compound	space group	system	method	remark	result
Rh(111) with adsorbed cyclo-CCH(O)CH2CH2CCHCHCH	-	-	RPBE//rev-vdW-DF2	the same calculation in rev-vdW-DF2 missed its lab check	ΔE_f (vs. H2O(g), CH4(g), H2(g)) 10.57 eV
amorphous SiBCN with 8 at.% H (Si28B24N54C8H10 model)	-	one N2 molecule, deepest energy well in a single cell, centered 3 Å from the closest atom of the undisturbed matrix, with a closest contact of 2.62 Å between N and H	r2SCAN+rVV10	not checked against measurements; the glass is a bond-switching model; for the intact gas, which may also react with the glass	incorporation energy relative to the isolated gas species (negative if bound) -0.34 eV; zero-point vibrational energy (ZPVE) correction to the solution energy 0.03 eV
AlH(Me-amd) on Al/Ni-terminated NiAl(110)	-	Me-amd: N,N'-dimethylacetamidinate	r2SCAN+rVV10//rev-vdW-DF2	the same calculation in rev-vdW-DF2 missed its lab check	E_f (vs. Al(s), CH4(g), NH3(g), H2(g)) 2.38 eV
amorphous InGaZnO4	-	Ga atom (bonded to 4 O; 3.57 Å from the defect) at an O vacancy (charge 0; the missing O was bonded to 1 Ga and 2 Zn; nearest metals Ga at 1.5 Å, Zn at 1.5 Å, Zn at 2.2 Å, Ga at 3.2 Å and Ga at 3.6 Å)	HSE06 on r2SCAN geometries	such values missed their lab check; a learned potential made the glass	⁷¹Ga quadrupolar coupling constant C_Q 21.9 MHz
the aqueous cleavage of the Ge-O bond of Ge(OH)3-OSi(OH)3 (a cluster model of SiGe's oxide) by H2O2 (keeping its O-O bond)	-	3 further explicit waters, etchant at 1 mol/L, associative path	r2SCAN-D4/SMD//B3LYP-D4	this method missed its lab check	relative Gibbs energy of the post-reaction complex (25 °C, separated reactants as zero) 23.9 kJ/mol
monoclinic HfO2	P21/c	Si on Hf's site next to interstitial O, charge -1, spin 1/2, about C1 symmetry, nucleus: O with 3 Hf at 2.00 to 2.14 Å and 1 O at 2.26 Å, 3.64 Å from the atom with the most spin	r2SCAN on HSE06 geometries	this charge is never the stable one	electric quadrupole interaction constant eQV_zz/h of O-17 2.44 MHz; atomic spin population (Voronoi partitioning) 0.041 electrons
clean Ir(111) surface	-	surface Ir atom (bonded to 9 Ir, and to Zr of the adsorbate; level with the adsorbate-free surface's top heavy atom; one of 2 alike) beside intact adsorbed Zr(NMe2)4, coverage = 0.98/nm2	PBEsol ΔSCF on r2SCAN+rVV10 geometries	its lab check passed, but had no case like this	BE(Ir 4f7/2) relative to the Fermi edge with single-line experimental calibration 60.28 eV; Ir 4f7/2 binding energy shift relative to the substrate peak -0.53 eV
LaIr2Si2	P4/nmm	r2SCAN structure	r2SCAN+SOC	-	mean Fermi velocity v_F 4.74 ×10⁵ m/s